First-principles data

r2SCAN+rVV10 run on (101)-oriented alpha-cristobalite SiO₂ with 4.9 Q3 Si-OH surface sites per nm², band of the Si-O stretch of OH bonded to Hf and Si (one mode per cell) at the reacting site after the step O-Hf(OMe)3* + H2S → O-Hf(OMe)2(SH)* + MeOH (earlier: Hf(OMe)4 monomer binds at O-H and loses OMe as MeOH), cell area 1.6 nm² (remark: not checked against measurements; the product may have lower forms; less sure, as it couples to atoms that were held) finished: out-of-plane IR intensity per cell = 17 km/mol
rev-vdW-DF2 run on fluorinated MgO(111), with 13.1 bridging F per nm², band of the antisymmetric Mg-F stretch of F bonded to three Mg (mixed with the Mg-F stretch of F bonded to three Mg; motion of the slab's own bonds; 15 modes per cell), cell area 0.9 nm² (remark: not checked against measurements) finished: out-of-plane IR intensity per cell = 0.0 km/mol
rev-vdW-DF2 run on adsorbate-free amorphous InGaZnO₄, band of the rock of CH3 bonded to Ga (mixed with the rock of CH3 bonded to Al; 2 modes per cell) at the reacting site before the step AlMe2* → AlMe* + Me* (earlier: AlMe3 monomer dissociates at its bond to Me), cell area 1.2 nm² (remark: not checked against measurements; one small patch, and a learned potential made the glass) finished: out-of-plane IR intensity per cell = 1.5 km/mol
rev-vdW-DF2 run on bare Ru(0001) surface, band of the antisymmetric Si-Cl stretch of Cl bonded to Ru and Si (one mode per cell) at the reacting site after the step SiCl4 → SiCl3* + Cl*, cell area 1.0 nm² (remark: not checked against measurements; the product may have lower forms) finished: out-of-plane IR intensity per cell = 0.0 km/mol